| Compound | Space group | Method | Onset of direct absorption at 10 per μm [eV] | Direct absorption at 589 nm [per μm] | Efficiency of an ideal solar cell 0.5 μm thick by direct absorption [%] |
|---|---|---|---|---|---|
| cubic Sr2PtZrO6 | Fm-3m, No. 225 | r2SCAN shifted to the HSE06 gap | 5.01 | 0.00 | 0.1 |
| cubic Li6GeO4Br2 | F-43m, No. 216 | r2SCAN shifted to the HSE06 gap | 6.66 | 0.00 | 0.0 |